RPA@r2SCAN gives KRbNa$_{2}$Se$_{2}$ (P4mm, no. 99) an E$_{f}$ of -1.33 eV/atom.